crystal & system & theory & remark & C_Q (e²qQ/h) of ⁶⁷Zn [MHz] \\
\hline
amorphous InGaZnO4 & Zn atom (bonded to 5 O; 2.68 Å from the defect) at interstitial H (charge -1; as a hydroxyl; nearest metals Zn at 2.5 Å, Ga at 2.6 Å, Ga at 2.6 Å, Zn at 2.7 Å and In at 3.0 Å) & HSE06 on r2SCAN geometries & such values missed their lab check; a learned potential made the glass; it may ionize in a larger cell; metals trap two of the electrons, and in HSE06 such forms are almost never as stable as charge +1; includes a lasting rearrangement of the glass & 16.6 \\